{"compound": "HfZr2TiS8", "space_group": "P2", "system": "sheet, 1 layer", "method": "LDA", "ionization energy [eV]": 6.44}
{"compound": "Mg4Rh2SnGe", "space_group": "P-6m2", "method": "PET-OMat-S (machine-learned potential)", "energy of formation [eV/atom]": -0.45}